Computed values

Task: estimate the DFT-PBEsol result for a C-on-N substitution (CN) (site 1 of 4) in Al6 Ga1 N7 (Imm2, #44) (7.14% C-doped) (remark: doubtful: the moment doesn't fit the electron count, so bands are partly filled on this k-mesh).
Answer: calculated largest energy gap near the Fermi level 2.115 eV and calculated energy gap between occupied and unoccupied states 0.000 eV

Q: What does HISS give for Cl1 I1 Zr1 (C2/m, #12)?
A: The calculated largest energy gap near the Fermi level is 1.158 eV and the calculated energy gap between occupied and unoccupied states is 1.158 eV.

Q: What does DFT-PBEsol give for Te substituting for I in CsMgI3 (P63/mmc) (1 in 18)?
A: The calculated largest energy gap near the Fermi level is 2.397 eV and the calculated energy gap between occupied and unoccupied states is 0.308 eV.
Measurements on undoped CsMgI3 (CsNiCl3 type, P63/mmc) find a band gap of 4.8 eV (approximate value).

Task: estimate the DFT-HSE06 result for In3AlAs2Sb2 (Cm).
Answer: calculated largest energy gap near the Fermi level 0.361 eV and calculated energy gap between occupied and unoccupied states 0.361 eV

Task: estimate the DFT-r2SCAN result for a Sn-on-Sc substitution (SnSc) (site 3 of 4) in ordered Sc0.625In0.375N (P2/m, #10) (1 in every 10 substituted).
Answer: calculated largest energy gap near the Fermi level 1.538 eV and calculated energy gap between occupied and unoccupied states 0.000 eV

Task: estimate the HISS result for Cr3 Na1 O8 (C2/m, #12).
Answer: calculated largest energy gap near the Fermi level 3.897 eV, calculated energy gap between occupied and unoccupied states 3.897 eV and maximum site-projected spin moment 2.569 μB

Q: What does DFT-HSE06 give for a La-on-Sc substitution (LaSc) in 2H-ScCuO2 (P6_3/mmc, #194) (1 in every 8 substituted)?
A: The calculated largest energy gap near the Fermi level is 3.520 eV and the calculated energy gap between occupied and unoccupied states is 3.520 eV.
Experimentally, undoped ScCuO2 (phase not stated) has an optical gap of 3.3 eV.

Task: estimate the HSE06+D3(BJ) result for a neutral Se vacancy (VSe) (site 7 of 7) in ordered InSe0.875S0.125 (P3m1, #156) (48 atoms/cell).
Answer: calculated largest energy gap near the Fermi level 0.939 eV and calculated energy gap between occupied and unoccupied states 0.939 eV

Task: estimate the DD-r²SCANH result for F6 Mo1 Na1 Tl2 (Fm-3m, #225).
Answer: calculated largest energy gap near the Fermi level 4.689 eV, calculated energy gap between occupied and unoccupied states 4.689 eV and maximum site-projected spin moment 2.020 μB

Task: estimate the BLYP result for a neutral Si-on-Se antisite in a sheet of Si2Se (24-atom cell).
Answer: calculated largest energy gap near the Fermi level 0.435 eV and calculated energy gap between occupied and unoccupied states 0.435 eV

Task: estimate the DFT-HSE06 result for Br substituting for O in HfGeO4 (I41/a) (1 in 16).
Answer: calculated largest energy gap near the Fermi level 2.662 eV, calculated energy gap between occupied and unoccupied states 1.360 eV, net spin magnetic moment per cell 1 μB and maximum site-projected spin moment 0.197 μB

Q: What does DFT-HSE06 give for a neutral P vacancy (VP) (site 2 of 2) in Al5 Ga1 N4 P2 (Cm, #8) (24 atoms/cell)?
A: The calculated largest energy gap near the Fermi level is 0.850 eV and the calculated energy gap between occupied and unoccupied states is 0.000 eV.